* adsorbed H₂ on a ruthenium (101̄5) surface already covered with 2.4 ethylbenzene molecules per square nanometer, 1.69 nm² cell, PhEt: ethylbenzene: rev-vdW-DF2 (remark: an adsorbed state may be short-lived; it may split as it lands) H-H bond length within the adsorbate 0.75 Å
* H2 adsorbed on Si-terminated NiSi2(111) precovered with 7.8 Cl per nm², 1.15 nm² cell: rev-vdW-DF2 H-H bond length within the adsorbate 0.75 Å